amorphous indium-zinc oxide (2:1 In:Zn), Zn atom (bonded to 4 O at 1.94 to 2.03 Å), pristine structure from quench run 8 by r2SCAN with semicore states (remark: such values missed their lab check; a learned potential made the glass) → ⁶⁷Zn NQCC (C_Q) -22.3 MHz
amorphous In-Ga oxide (In:Ga = 1:1), O atom (neighbours Ga at 1.86 Å (which has 4 O), In at 2.12 Å (5 O), In at 2.14 Å (5 O); 2.19 Å from the defect) at an O vacancy (charge +2; the missing O was bonded to 1 In and 2 Ga; nearest metals Ga at 1.8 Å, Ga at 2.3 Å, In at 2.5 Å, In at 3.1 Å and In at 3.4 Å), 1 eV broadening, energy scale calibrated to ZnO's measured peak by r2SCAN with a full core hole (remark: such values missed their lab check; a learned potential made the glass) → O K-edge onset energy (σ = 0.25 Mb) 531.92 eV, normalized first moment of the O K-edge XAS spectrum over 528–548 eV 538.39 eV, O K-edge XAS peak position (1st of 2 peaks) 533.4 eV, position of the 2nd of 2 oxygen K-edge absorption peaks 545.2 eV
titanium silicide TiSi2 in P6_222, (01-12) face, C40 structure, 15.3 Å slab, relaxed in the 1×1 cell, cut between atomic planes 0.44 Å apart, with 1 Si per cell outermost on one side and 2 Si per cell on the other, on the side cut with 1 Si per cell outermost, for the outermost Si atom by DFT-r2SCAN (remark: r2SCAN probably overstates the clean faces' magnetism) → atomic displacement along the outward surface normal from the bulk-truncated position 0.17 Å, lateral displacement relative to the bulk-terminated position 0.72 Å, Bader charge -0.60 e, minimum Si-Si distance 2.417 Å
adsorbed SiHCl3 on bare Ti(0001), molecularly adsorbed at 0.84 per nm² by r2SCAN+rVV10 (remark: the slab's magnetism is unchecked; the slab's magnetism is probably much exaggerated; at best metastable, as a reacted form is lower in r2SCAN+rVV10) → adsorbate-induced work function change -0.77 eV, absolute Hirshfeld spin moment of the adsorbate 0.42 μB